| crystal | case | functional | remark | result |
|---|---|---|---|---|
| amorphous In-Ga oxide (In:Ga = 2:1) | O atom (bonded to 2 In and 1 Ga at 1.87 to 2.14 Å) (the lower in coupling of 2 such), defect-free, quenched sample 8 | r²SCAN | such values missed their lab check; a learned potential made the glass | NQCC C_Q for ¹⁷O 3.37 MHz; electric field gradient asymmetry parameter 0.69 |
| amorphous indium gallium zinc oxide with an atomic ratio of In:Ga:Zn = 2:3:1 | O atom (bonded to 1 In, 2 Ga and 1 Zn; 3.44 Å from the defect) at interstitial H (charge -1; as H on metal; nearest metals Zn at 1.6 Å, Ga at 1.7 Å, Ga at 3.2 Å, Ga at 3.5 Å and Zn at 3.6 Å) | LAK on r2SCAN geometries | such values missed their lab check; a learned potential made the glass; usually not the lowest form at this charge | NQCC C_Q for ¹⁷O 4.78 MHz |
| amorphous indium gallium zinc oxide with an atomic ratio of In:Ga:Zn = 1:2:1 | O atom (bonded to 2 Ga and 2 Zn at 1.84 to 2.18 Å), defect-free, quenched sample 8 | r²SCAN | such values missed their lab check; a learned potential made the glass; the sign means little, as η is near 1 | NQCC C_Q for ¹⁷O -2.10 MHz; electric field gradient asymmetry parameter 0.98 |
| amorphous In-Zn oxide (In:Zn = 2:1) | O atom (bonded to 4 In; 3.34 Å from the defect) at interstitial H (charge -1; as a hydroxyl; nearest metals In at 2.2 Å, In at 2.5 Å, Zn at 2.5 Å, In at 2.9 Å and Zn at 3.2 Å) | r²SCAN | such values missed their lab check; a learned potential made the glass; it may ionize in a larger cell; metals trap two of the electrons, and in HSE06 such forms are almost never as stable as charge +1 | NQCC C_Q for ¹⁷O 1.56 MHz; electric field gradient asymmetry parameter 0.29 |
| amorphous In-Ga-Zn oxide (In:Ga:Zn = 1:3:6) | O atom (neighbours Zn at 1.92 Å (which has 3 O), Zn at 1.96 Å (4 O), Zn at 2.03 Å (3 O), In at 2.35 Å (5 O); 2.66 Å from the defect) at an O vacancy (charge 0; the missing O was bonded to 1 Ga and 3 Zn; nearest metals Zn at 1.4 Å, Ga at 1.6 Å, Zn at 2.4 Å, Zn at 2.6 Å and Zn at 3.3 Å) | HSE06 on r2SCAN geometries | such values missed their lab check; a learned potential made the glass; includes a lasting rearrangement of the glass | NQCC C_Q for ¹⁷O -4.24 MHz; electric field gradient asymmetry parameter 0.11 |
| amorphous indium gallium oxide with an atomic In:Ga ratio of 1:1 | O atom (bonded to 4 Ga at 1.85 to 2.25 Å), defect-free, quenched sample 5 | r²SCAN | such values missed their lab check; a learned potential made the glass | NQCC C_Q for ¹⁷O 3.72 MHz; electric field gradient asymmetry parameter 0.46 |
| amorphous In-Ga-Zn oxide (In:Ga:Zn = 4:1:1) | O atom (bonded to 1 In, 1 Ga and 2 Zn; to 1 In, 1 Ga and 1 Zn without the defect; 3.07 Å from the defect) at interstitial H (charge -1; as a hydroxyl; nearest metals Zn at 2.4 Å, In at 2.6 Å, In at 2.7 Å, In at 3.0 Å and In at 3.3 Å) | HSE06 on r2SCAN geometries | such values missed their lab check; a learned potential made the glass; metals trap two of the electrons, and in HSE06 such forms are almost never as stable as charge +1; includes a lasting rearrangement of the glass | NQCC C_Q for ¹⁷O -3.03 MHz |
| amorphous indium gallium zinc oxide with an atomic ratio of In:Ga:Zn = 2:1:2 | O atom (bonded to 1 In, 1 Ga and 1 Zn; 2.26 Å from the defect) at an O vacancy (charge +2; the missing O was bonded to 2 In, 1 Ga and 1 Zn; nearest metals Ga at 2.1 Å, Zn at 2.4 Å, In at 2.4 Å, In at 2.7 Å and Ga at 3.0 Å) | HSE06 on r2SCAN geometries | such values missed their lab check; a learned potential made the glass; includes a lasting rearrangement of the glass | NQCC C_Q for ¹⁷O 5.70 MHz |
| amorphous indium gallium zinc oxide with an atomic ratio of In:Ga:Zn = 1:3:2 | O atom (neighbours Ga at 1.88 Å (which has 4 O), Zn at 1.97 Å (4 O), In at 2.22 Å (6 O), Ga at 2.26 Å (5 O); 3.1 Å from the defect) at an O vacancy holding two H (charge 0; as two H on metals; the missing O was bonded to 2 Ga and 2 Zn; nearest metals Zn at 1.9 Å, Ga at 2.0 Å, Ga at 2.1 Å, Zn at 2.4 Å and Zn at 3.4 Å) | r²SCAN | such values missed their lab check; a learned potential made the glass | NQCC C_Q for ¹⁷O -3.32 MHz; electric field gradient asymmetry parameter 0.68 |
| amorphous gallium zinc oxide with an atomic Ga:Zn ratio of 2:1 | O atom (bonded to 3 Ga at 1.84 to 1.90 Å), defect-free, quenched sample 7 | r²SCAN | such values missed their lab check; a learned potential made the glass | NQCC C_Q for ¹⁷O 5.09 MHz; electric field gradient asymmetry parameter 0.24 |
| amorphous gallium zinc oxide with an atomic Ga:Zn ratio of 5:1 | O atom (bonded to 3 Ga; 3.56 Å from the defect) at interstitial H (charge +1; as a hydroxyl; nearest metals Ga at 2.5 Å, Ga at 2.5 Å, Ga at 2.8 Å, Zn at 3.1 Å and Zn at 3.3 Å) | LAK on r2SCAN geometries | such values missed their lab check; a learned potential made the glass | NQCC C_Q for ¹⁷O 5.89 MHz |
| amorphous indium gallium zinc oxide with an atomic ratio of In:Ga:Zn = 3:1:1 | O atom (neighbours Zn at 2.12 Å (which has 4 O), In at 2.12 Å (4 O), In at 2.14 Å (4 O), In at 2.18 Å (6 O); 1.92 Å from the defect) at an O vacancy holding one H (charge +1; as H on metal; the missing O was bonded to 3 In and 1 Zn; nearest metals In at 2.1 Å, In at 2.2 Å, Zn at 2.2 Å, In at 2.4 Å and Ga at 2.9 Å) | LAK on r2SCAN geometries | such values missed their lab check; a learned potential made the glass | NQCC C_Q for ¹⁷O 1.80 MHz; electric field gradient asymmetry parameter 0.69 |
| amorphous indium gallium zinc oxide with an atomic ratio of In:Ga:Zn = 3:2:1 | O atom (bonded to 4 In; 3.36 Å from the defect) at an O vacancy holding one H (charge -1; as H on metal; the missing O was bonded to 3 In; nearest metals In at 1.9 Å, In at 2.0 Å, In at 2.4 Å, In at 3.0 Å and Ga at 3.5 Å) | r²SCAN | such values missed their lab check; a learned potential made the glass; metals trap two of the electrons, and in HSE06 such forms are almost never as stable as charge +1 | NQCC C_Q for ¹⁷O -2.13 MHz; electric field gradient asymmetry parameter 0.80 |
| InGaZnO4 with an amorphous structure | O atom (bonded to 1 Ga and 2 Zn; 3.28 Å from the defect) at interstitial H (charge +1; as a hydroxyl; nearest metals In at 2.5 Å, Zn at 2.5 Å, Zn at 2.5 Å, Ga at 2.8 Å and Zn at 3.1 Å) | LAK on r2SCAN geometries | such values missed their lab check; a learned potential made the glass; the sign means little, as η is near 1 | NQCC C_Q for ¹⁷O 2.85 MHz |
| amorphous Ga-Zn oxide (Ga:Zn = 1:1) | O atom (bonded to 2 Ga and 1 Zn at 1.82 to 1.99 Å), defect-free, quenched sample 8 | HSE06 on r2SCAN geometries | such values missed their lab check; a learned potential made the glass; the sign means little, as η is near 1 | NQCC C_Q for ¹⁷O 3.80 MHz |
| amorphous indium zinc oxide with an atomic In:Zn ratio of 1:5 | O atom (bonded to 1 In and 2 Zn; to 1 In and 3 Zn without the defect; 3.32 Å from the defect) at interstitial H (charge -1; as a hydroxyl; nearest metals Zn at 2.0 Å, Zn at 2.3 Å, Zn at 2.5 Å, Zn at 2.5 Å and Zn at 2.8 Å) | r²SCAN | such values missed their lab check; a learned potential made the glass; it may ionize in a larger cell; metals trap two of the electrons, and in HSE06 such forms are almost never as stable as charge +1 | NQCC C_Q for ¹⁷O 3.98 MHz; electric field gradient asymmetry parameter 0.35 |
| amorphous indium gallium zinc oxide with an atomic ratio of In:Ga:Zn = 2:1:1 | O atom (bonded to 2 In, 1 Ga and 1 Zn at 1.91 to 2.41 Å), defect-free, quenched sample 8 | r²SCAN | such values missed their lab check; a learned potential made the glass | NQCC C_Q for ¹⁷O -1.92 MHz; electric field gradient asymmetry parameter 0.67 |
| Ga2O3 with an amorphous structure | O atom (bonded to 3 Ga; 2.46 Å from the defect) at an O vacancy holding one H (charge -1; as H on metal; the missing O was bonded to 3 Ga; nearest metals Ga at 1.4 Å, Ga at 1.7 Å, Ga at 2.1 Å, Ga at 3.1 Å and Ga at 3.5 Å) | LAK on r2SCAN geometries | such values missed their lab check; a learned potential made the glass; metals trap two of the electrons | NQCC C_Q for ¹⁷O 4.54 MHz |
| amorphous In-Ga-Zn oxide (In:Ga:Zn = 5:1:3) | O atom (bonded to 2 Ga and 2 Zn; 3.05 Å from the defect) at an O vacancy (charge 0; the missing O was bonded to 3 In and 1 Zn; nearest metals Zn at 1.7 Å, In at 2.0 Å, In at 2.2 Å, In at 2.8 Å and Zn at 3.0 Å) | r²SCAN | such values missed their lab check; a learned potential made the glass; it may ionize in a larger cell | NQCC C_Q for ¹⁷O 1.84 MHz; electric field gradient asymmetry parameter 0.49 |
| amorphous indium gallium oxide with an atomic In:Ga ratio of 1:2 | O atom (bonded to 1 In and 2 Ga; 3.44 Å from the defect) at an O vacancy (charge 0; the missing O was bonded to 1 In and 2 Ga; nearest metals Ga at 1.2 Å, In at 2.2 Å, Ga at 2.6 Å, Ga at 2.8 Å and Ga at 3.5 Å) | r²SCAN | such values missed their lab check; a learned potential made the glass | NQCC C_Q for ¹⁷O 5.06 MHz; electric field gradient asymmetry parameter 0.87 |
| amorphous In-Zn oxide (In:Zn = 1:1) | O atom (bonded to 2 In and 2 Zn at 2.01 to 2.19 Å), defect-free, quenched sample 7 | r²SCAN | such values missed their lab check; a learned potential made the glass | NQCC C_Q for ¹⁷O 1.70 MHz; electric field gradient asymmetry parameter 0.32 |
| amorphous indium gallium zinc oxide with an atomic ratio of In:Ga:Zn = 1:4:1 | O atom (bonded to 3 Ga; 2.34 Å from the defect) at an O vacancy (charge 0; the missing O was bonded to 3 Ga; nearest metals Ga at 1.5 Å, Ga at 1.7 Å, Ga at 2.5 Å, Ga at 3.3 Å and Ga at 3.5 Å) | LAK on r2SCAN geometries | such values missed their lab check; a learned potential made the glass | NQCC C_Q for ¹⁷O 4.33 MHz |
| amorphous In-Ga-Zn oxide (In:Ga:Zn = 1:1:4) | O atom (bonded to 1 In and 3 Zn; 3.66 Å from the defect) at interstitial H (charge +1; as a hydroxyl; nearest metals Zn at 2.4 Å, Zn at 2.4 Å, Zn at 2.5 Å, Zn at 2.7 Å and In at 2.7 Å) | LAK on r2SCAN geometries | such values missed their lab check; a learned potential made the glass | NQCC C_Q for ¹⁷O -1.95 MHz |
| amorphous indium gallium zinc oxide with an atomic ratio of In:Ga:Zn = 3:1:2 | O atom (bonded to 3 In and 1 Ga; 3.87 Å from the defect) at an O vacancy (charge +2; the missing O was bonded to 2 In, 1 Ga and 1 Zn; nearest metals In at 2.0 Å, Ga at 2.1 Å, In at 2.6 Å, Zn at 2.8 Å and Zn at 3.2 Å) | LAK on r2SCAN geometries | such values missed their lab check; a learned potential made the glass; includes a lasting rearrangement of the glass; the sign means little, as η is near 1 | NQCC C_Q for ¹⁷O 2.97 MHz |